Computed values

hydrogen-terminated Si(001)-2×1 surface, in-plane strain +1.5% (positive = tensile), reaction Ge2H6(g) + H* → GeH3* + GeH4(g) (exchange with a surface group; the molecule's Ge atom gives one of its own H atoms to the leaving group, and takes the surface's) at a surface Si atom, 2.44 nm² cell by transition-state theory on rev-vdW-DF2//r2SCAN+rVV10 (remark: not checked against measurements) -> lg(k/s⁻¹), adsorbed state → TS, at 800 °C 7.3, lg(k/s⁻¹), adsorbed state → TS, at 1000 °C 8.3